Computed values

Cs₃RbAu₂H₆ (No. 164) by r2SCAN+rVV10 -> nearest neighbours (Au–H) 1.71 Å, nearest neighbours (Rb–H) 2.79 Å, nearest neighbours (Cs–H) 2.93 Å
LiV₆O₁₃ (No. 12) by r2SCAN+U -> nearest neighbours (V–O) 1.63 Å, nearest neighbours (Li–O) 1.95 Å
YPd₄Al₈ (No. 139) by r2SCAN meta-GGA -> nearest neighbours (Pd–Al) 2.59 Å, nearest neighbours (Al–Al) 2.67 Å, nearest neighbours (Y–Al) 3.06 Å
Mg₃Ru₃Ge₂Si (No. 189) by r2SCAN meta-GGA -> nearest neighbours (Ru–Si) 2.43 Å, nearest neighbours (Ru–Ge) 2.58 Å, nearest neighbours (Mg–Si) 2.65 Å
LaPd2GeSb (P4/nmm) by r2SCAN meta-GGA -> nearest neighbours (Pd–Ge) 2.52 Å, nearest neighbours (Pd–Sb) 2.63 Å, nearest neighbours (La–Ge) 3.35 Å
VCr2C2 (Cmcm) by r2SCAN meta-GGA -> nearest neighbours (V–C) 1.97 Å, nearest neighbours (Cr–C) 2.05 Å
YTaON₂ (No. 2) by r2SCAN meta-GGA -> nearest neighbours (Ta–N) 1.96 Å, nearest neighbours (Ta–O) 2.09 Å, nearest neighbours (Y–O) 2.25 Å, nearest neighbours (Y–N) 2.32 Å
Sr₅Au₃ (No. 140) by r2SCAN meta-GGA -> nearest neighbours (Au–Au) 2.90 Å, nearest neighbours (Sr–Au) 3.26 Å
KAgMn2Br6 (C2/c) by r2SCAN+U+rVV10 -> nearest neighbours (Mn–Br) 2.49 Å, nearest neighbours (Ag–Br) 2.60 Å, nearest neighbours (K–Br) 3.16 Å
Co₃Ge₄ (No. 12) by r2SCAN meta-GGA -> nearest neighbours (Co–Ge) 2.31 Å, nearest neighbours (Co–Co) 2.36 Å
LiMnSnS₄ (No. 74) by r2SCAN meta-GGA -> nearest neighbours (Li–S) 2.40 Å, nearest neighbours (Mn–S) 2.40 Å, nearest neighbours (Sn–S) 2.53 Å
TaV6W5 (Immm) by r2SCAN meta-GGA -> nearest neighbours (V–W) 2.65 Å, nearest neighbours (Ta–V) 2.68 Å